Computed values

DFT (PBEsol) predicts that Li1 Mg1 Pd1 Sn1 (F-43m, cubic) has a formation enthalpy of -0.6 eV atom⁻¹.

DFT (r2SCAN) gives Hf1 Mn2 O3 (P-62c, hexagonal) a formation enthalpy of -2.2 eV atom⁻¹.

hybrid DFT (HSE06) predicts that Al5 Co2 Ni2 Pt1 (P4/mmm, tetragonal) (remark: doubtful: it includes the strain energy of another functional's geometry) has a formation enthalpy of -0.7 eV atom⁻¹.

DFT (r2SCAN) gives Ga1 Hf2 Ni4 Zn1 (P-3m1, trigonal) a formation enthalpy of -0.5 eV atom⁻¹.